Computed values

At the r²SCAN+U level, Li₄FeSbO₆ in C2 shows a volume of 9.3 Å³ per atom.